Computed values

Ba5Bi2O10 (Cc) by DFT (r2SCAN) (remark: signs depend on the cell's orientation) => second-harmonic coefficient (d11) 7.40 pm/V, second-harmonic coefficient (d32) -6.94 pm/V, second-harmonic coefficient (d31) 5.95 pm/V, second-harmonic coefficient (d13) -3.37 pm/V, second-harmonic coefficient (d12) 1.43 pm/V, second-harmonic coefficient (d33) -0.13 pm/V
ordered Mg0.5Hg0.5S (P-4m2) by DFT (r2SCAN) (remark: signs depend on the cell's orientation) => second-harmonic coefficient (d31) -18.1 pm/V
AlHSiSr (P3m1) by DFT (r2SCAN) (remark: signs depend on the cell's orientation) => second-harmonic coefficient (d33) 245 pm/V, second-harmonic coefficient (d31) 45.1 pm/V, second-harmonic coefficient (d22) 14.3 pm/V
ordered AgGaTe1.5S0.5 (C2) by DFT (r2SCAN) (remark: signs depend on the cell's orientation) => second-harmonic coefficient (d14) 73.0 pm/V, second-harmonic coefficient (d16) -66.6 pm/V, second-harmonic coefficient (d23) 66.2 pm/V, second-harmonic coefficient (d22) 10.7 pm/V
Al2BaBi2O7 (R32) by DFT (r2SCAN) (remark: signs depend on the cell's orientation) => second-harmonic coefficient (d11) 4.22 pm/V
Cu3TaTe4 (P-43m) by DFT (r2SCAN) (remark: signs depend on the cell's orientation) => second-harmonic coefficient (d14) -27.1 pm/V
GaO2PS2 (C2) by DFT (r2SCAN) (remark: signs depend on the cell's orientation) => second-harmonic coefficient (d23) -4.47 pm/V, second-harmonic coefficient (d16) 3.93 pm/V, second-harmonic coefficient (d14) -2.64 pm/V, second-harmonic coefficient (d22) 0.88 pm/V
Mo2O7Zn (P21) by DFT (r2SCAN) (remark: signs depend on the cell's orientation) => second-harmonic coefficient (d22) 2.34 pm/V, second-harmonic coefficient (d14) -0.67 pm/V, second-harmonic coefficient (d23) -0.55 pm/V, second-harmonic coefficient (d16) 0.04 pm/V
GaS5ScSr2 (Cmc21) by DFT (r2SCAN) (remark: signs depend on the cell's orientation) => second-harmonic coefficient (d31) -7.26 pm/V, second-harmonic coefficient (d32) 4.89 pm/V, second-harmonic coefficient (d33) 2.58 pm/V
BaSrAg2S2F2 (P4mm) by DFT (r2SCAN) (remark: signs depend on the cell's orientation) => second-harmonic coefficient (d31) -1.68 pm/V, second-harmonic coefficient (d33) -0.17 pm/V
O4Pr4Se3 (Amm2) by DFT (r2SCAN) (remark: signs depend on the cell's orientation) => second-harmonic coefficient (d31) -40.9 pm/V, second-harmonic coefficient (d33) -2.38 pm/V, second-harmonic coefficient (d32) -0.02 pm/V
ordered ZnTe0.8S0.2 (Imm2) by DFT (r2SCAN) (remark: signs depend on the cell's orientation) => second-harmonic coefficient (d32) 44.0 pm/V, second-harmonic coefficient (d31) -37.1 pm/V, second-harmonic coefficient (d33) 3.12 pm/V
brownmillerite-type In2O5Sr2 by DFT (r2SCAN) (remark: signs depend on the cell's orientation) => second-harmonic coefficient (d31) -2.15 pm/V, second-harmonic coefficient (d32) -0.55 pm/V, second-harmonic coefficient (d33) -0.20 pm/V
ordered BeSn0.5Ge0.5As2 (I-4) by DFT (r2SCAN) (remark: signs depend on the cell's orientation) => second-harmonic coefficient (d14) 52.6 pm/V, second-harmonic coefficient (d31) -9.15 pm/V
F7LaZr (P21) by DFT (r2SCAN) (remark: signs depend on the cell's orientation) => second-harmonic coefficient (d22) -0.12 pm/V, second-harmonic coefficient (d14) 0.05 pm/V, second-harmonic coefficient (d16) 0.05 pm/V, second-harmonic coefficient (d23) 0.02 pm/V
B2O6RbSb (Pmn21) by DFT (r2SCAN) (remark: signs depend on the cell's orientation) => second-harmonic coefficient (d31) 1.38 pm/V, second-harmonic coefficient (d32) 0.53 pm/V, second-harmonic coefficient (d33) -0.26 pm/V